Calculated properties

HSE gives barium scandium gallium oxide (Ba2Sc3GaO8) [P3] a theoretical band gap Eg of 4.78 eV.